Simulation summary

| crystal | theory | remark | C-N distance in the transition state (breaking bond) [Å] | magnitude of the transition state's imaginary frequency (rigid slab) [cm-1] | net Bader charge on the adsorbate in the transition state [e] | zero-point correction to the forward barrier [eV] |
|---|---|---|---|---|---|---|
| reaction CHNH2* → NH2* + CH* on Si/Ti-terminated C54-TiSi2(131) (axes a < b < c) | rev-vdW-DF2 | - | 2.02 | 424 | -1.43 | -0.10 |
| the reaction CH2NH2* → CH2* + NH2* on Al-terminated RuAl(100) | rev-vdW-DF2 | a stray imaginary mode, so a lower structure may lie near | 2.85 | 176 | -1.52 | -0.23 |
| scission of surface-bound CCHNC into surface-bound CHC and CN on the Co/Si termination of CoSi(100) | rev-vdW-DF2 | - | 2.19 | 253 | -1.51 | -0.09 |
| scission of surface-bound CHNH into surface-bound CH and NH on Mo(110) | rev-vdW-DF2 | - | 1.93 | 444 | -1.35 | -0.08 |
| the reaction CH3N(CH3)CH2CN(CH3)CH3* → CH3N(CH3)CCH2* + N(CH3)2* on Al/Ni-terminated NiAl(110) | rev-vdW-DF2 | - | 2.43 | 91 | -1.47 | -0.13 |
| decomposition of adsorbed CNH<sub>2</sub> to adsorbed NH<sub>2</sub> and adsorbed atomic carbon over the Mo/N-terminated (001) surface of β-Mo<sub>2</sub>N | rev-vdW-DF2 | - | 2.00 | 420 | -1.26 | -0.09 |
| the reaction CH2NCH* → CH2N* + CH* on Ru/Si-terminated CsCl-type RuSi(110) | rev-vdW-DF2 | - | 1.88 | 581 | -1.78 | -0.07 |